DFT results

Within HSE06-D3(BJ)//r2SCAN+rVV10 with a ωB97M-V cluster correction, the etch step (*Ge)Ge(OH)3 + H2O(g) → *GeH + Ge(OH)4(g) (H2O breaking the last Ge-Ge back bond) on Ge(111), with one H on each top Ge atom (1.25 nm² cell) (remark: r2SCAN+rVV10 missed its lab check on barriers) is found to have a barrier height ΔE‡ above the adsorbed pre-reaction complex of 1.96 eV, a saddle-point energy relative to the separated-reactant asymptote of 1.49 eV and a reverse activation energy relative to the adsorbed products of 1.37 eV.